DFT results

formula & symmetry & system & method & remark & spin-up minus spin-down electron count in the atom's Voronoi cell [electrons] & integrated s spin density inside the atomic PAW sphere [electrons] & atomic p spin population ρ$_{p}$ (PAW sphere) [electrons] & d contribution to the site's PAW-sphere spin magnetisation [electrons] \\
\hline
diamond cubic silicon & Fd$\bar{3}$m & vacancy adjacent to Ge on a lattice site, charge -1, spin 3/2, about C3v symmetry, nucleus: Si with 4 Si at 2.36 to 2.37 Å, 3.94 Å from the atom with the most spin, mean of 6 alike & DFT-HSE06 & the ground state is unsure & 0.033 & 0.003 & 0.012 & 0.001 \\